Simulation summary

- ordered GeGaBiSe0.75S0.25 (#156): HSE06+D3 cell volume per atom 28 Å³/atom
- Hf3TaSb4 (R3): PET-OMat-S (machine-learned potential) cell volume per atom 22 Å³/atom
- Mn3Rh2Se8 (C2/m): DFT-PBEsol (remark: not the ground state) cell volume per atom 21 Å³/atom
- AlGeO3 (#162): DFT (LDA) cell volume per atom 11 Å³/atom
- CsRbAu2O2 (Immm): DFT (r2SCAN) cell volume per atom 26 Å³/atom
- Ru3GaAl2 (#65): DFT (r2SCAN) cell volume per atom 13 Å³/atom
- YNi2Cu (R-3m): DFT-PBEsol cell volume per atom 16 Å³/atom
- Mn2Ni4Zn3 (#12): MACE-MPA-0 (machine-learned potential) cell volume per atom 12 Å³/atom
- TiNiZnIn (#216): PET-OMat-S (machine-learned potential) cell volume per atom 15 Å³/atom
- Ag3Cu2 (#99): DFT-PBEsol cell volume per atom 15 Å³/atom
- Na2BeGeSe4 (#82): DFT-PBEsol cell volume per atom 24 Å³/atom
- MnGa12 (#204): MACE-MPA-0 (machine-learned potential) cell volume per atom 18 Å³/atom
- CePtSi (#109): DFT-PBEsol cell volume per atom 20 Å³/atom
- 12R-Ba4ZrRu3O12: DFT-PBEsol cell volume per atom 14 Å³/atom
- Pt4ZnAl3 (#139): DFT (r2SCAN) cell volume per atom 14 Å³/atom
- Nb5VNi2 (#115): DFT-PBEsol cell volume per atom 15 Å³/atom